We ran r2SCAN on Si substituting for Co at the coincidence interface of B20 CoSi(001) with TiN(001) (substituting on the most open Co site, one antisite atom per 0.77 nm², matched at 4:9 surface cells, rotated by 0°, TiN strained by -2.4% and -2.4%) (remark: not checked against measurements; an idealized interface, with no sites tried inside the TiN; the host has moments that may be an artifact; the interface was relaxed in a higher electronic state; the antisite atom relaxes over 1 Å off that site) and found that its ΔE_seg from a substitutional site in bulk CoSi (negative = attractive) is -1.70 eV.